Compound  System  Functional  Remark  Preferred charge state with E$_{F}$ at the top of the valence band of monoclinic HfO$_{2}$ [e]  Most stable charge state with the Fermi level at the conduction-band minimum of monoclinic HfO$_{2}$ [e]
O vacancy with added F near the interface of monoclinic HfO$_{2}$(001) on amorphous SiO$_{2}$  2.0 Å deep in a-SiO$_{2}$, measured from interface 1  HISS  one site in one model; shallow levels aren't counted  1  -1